## an O vacancy with added H near the interface of amorphous HfO2 on monolayer WS2, 1.1 Å into the amorphous HfO2 from interface 1
HISS results
remark: one site in one model; shallow levels aren't counted; the passivant doesn't stay bonded at the defect; includes a wider rearrangement of the stack
thermodynamically stable charge state for a Fermi energy at the VBM of single-layer WS2: 3 e
stable charge state with the Fermi level at the conduction band minimum of monolayer WS2: 1 e